DFT results

## Cu2Pt, (001)-cut slab, roughly 11 Å in thickness, outermost Cu sites occupied by Fe
GGA-PBEsol results
magnetization M: 0.62 μB/atom

## Co2Pd2Ni (space group R3m), (11-20) surface, 7.8 Å film
r²SCAN results
magnetization M: 1.03 μB/atom